Computed values

According to r2SCAN, intrinsic part, bands filled at 300 K, Ta₄C₂N [R3̄m] has a collinear spin Hall conductivity from r2SCAN with spins parallel to the spin current of 135 ħ/e S/cm and a spin Hall conductivity σ_SH from the r2SCAN meta-GGA of -754 ħ/e S/cm.

According to r2SCAN, intrinsic part, bands filled at 300 K, Y₃NiZn₃Ge₂ [P6̄2m] has a collinear spin Hall conductivity from r2SCAN with spins parallel to the spin current of 135 ħ/e S/cm and a spin Hall conductivity σ_SH from the r2SCAN meta-GGA of 16 ħ/e S/cm.

At the r2SCAN, intrinsic part, bands filled at 300 K level, Tc2N [P63/mmc] shows a collinear spin Hall conductivity from r2SCAN with spins parallel to the spin current of 86 ħ/e S/cm and a spin Hall conductivity σ_SH from the r2SCAN meta-GGA of -43 ħ/e S/cm.

At the r2SCAN, intrinsic part, bands filled at 300 K level, La₃Ir₃Si₂ [Pnma] shows a collinear spin Hall conductivity from r2SCAN with spins parallel to the spin current of 328 ħ/e S/cm and a spin Hall conductivity σ_SH from the r2SCAN meta-GGA of 338 ħ/e S/cm.

At the r2SCAN, intrinsic part, bands filled at 300 K level, Ta4NiAl [P4/mcc] shows a collinear spin Hall conductivity from r2SCAN with spins parallel to the spin current of 43 ħ/e S/cm and a spin Hall conductivity σ_SH from the r2SCAN meta-GGA of -454 ħ/e S/cm.

At the r2SCAN, intrinsic part, bands filled at 300 K level, RhGeTe [Pbca] shows a collinear spin Hall conductivity from r2SCAN with spins parallel to the spin current of 1 ħ/e S/cm and a spin Hall conductivity σ_SH from the r2SCAN meta-GGA of 3 ħ/e S/cm.

At the r2SCAN, intrinsic part, bands filled at 300 K level, Hf₂Zr₃N₄ [P3̄m1] shows a collinear spin Hall conductivity from r2SCAN with spins parallel to the spin current of 101 ħ/e S/cm and a spin Hall conductivity σ_SH from the r2SCAN meta-GGA of -206 ħ/e S/cm.

At the r2SCAN, intrinsic part, bands filled at 300 K level, Nb₂Pd₅Pt₅ [C2/m] shows a collinear spin Hall conductivity from r2SCAN with spins parallel to the spin current of 293 ħ/e S/cm and a spin Hall conductivity σ_SH from the r2SCAN meta-GGA of 296 ħ/e S/cm.

According to r2SCAN, intrinsic part, bands filled at 300 K, Ta₃Cr₈Al [P3m1] has a collinear spin Hall conductivity from r2SCAN with spins parallel to the spin current of 78 ħ/e S/cm and a spin Hall conductivity σ_SH from the r2SCAN meta-GGA of -206 ħ/e S/cm.

According to r2SCAN, intrinsic part, bands filled at 300 K, YTa2N4 [Cmcm] has a collinear spin Hall conductivity from r2SCAN with spins parallel to the spin current of 73 ħ/e S/cm and a spin Hall conductivity σ_SH from the r2SCAN meta-GGA of -17 ħ/e S/cm.

At the r2SCAN, intrinsic part, bands filled at 300 K level, LaRh₂Ge₂ [I4/mmm] shows a collinear spin Hall conductivity from r2SCAN with spins parallel to the spin current of 32 ħ/e S/cm and a spin Hall conductivity σ_SH from the r2SCAN meta-GGA of 41 ħ/e S/cm.

According to r2SCAN, intrinsic part, bands filled at 300 K, tetragonal pentatantalum trisilicide has a collinear spin Hall conductivity from r2SCAN with spins parallel to the spin current of 250 ħ/e S/cm and a spin Hall conductivity σ_SH from the r2SCAN meta-GGA of -984 ħ/e S/cm.

At the r2SCAN, intrinsic part, bands filled at 300 K level, Sr₅Si₇ [P6̄2m] shows a collinear spin Hall conductivity from r2SCAN with spins parallel to the spin current of 13 ħ/e S/cm and a spin Hall conductivity σ_SH from the r2SCAN meta-GGA of 7 ħ/e S/cm.

According to r2SCAN, intrinsic part, bands filled at 300 K, Pd₅BiSe₂ [I4/mmm] has a collinear spin Hall conductivity from r2SCAN with spins parallel to the spin current of 154 ħ/e S/cm and a spin Hall conductivity σ_SH from the r2SCAN meta-GGA of 74 ħ/e S/cm.

At the r2SCAN, intrinsic part, bands filled at 300 K level, HfNiBi [Pmma] shows a collinear spin Hall conductivity from r2SCAN with spins parallel to the spin current of 119 ħ/e S/cm and a spin Hall conductivity σ_SH from the r2SCAN meta-GGA of -1 ħ/e S/cm.

According to r2SCAN, intrinsic part, bands filled at 300 K, Ta3C2 [R-3m] has a collinear spin Hall conductivity from r2SCAN with spins parallel to the spin current of 73 ħ/e S/cm and a spin Hall conductivity σ_SH from the r2SCAN meta-GGA of -612 ħ/e S/cm.